Calculated properties

We ran G0W0@ωB97X-D3(BJ)//ωB97X-D3(BJ) on gaseous CoCp(CO)(SMe2) (name: carbonyl(cyclopentadienyl)(dimethyl sulfide)cobalt) (remark: not checked against measurements; a ground state's spin is unsure) and found that its electron binding energy of occupied level 25, numbered downward from the highest with degenerate levels taken together is 25.5 eV, its electron binding energy of occupied level 26, numbered downward from the highest with degenerate levels taken together is 26.7 eV and its electron binding energy of occupied level 27, numbered downward from the highest with degenerate levels taken together is 33.3 eV.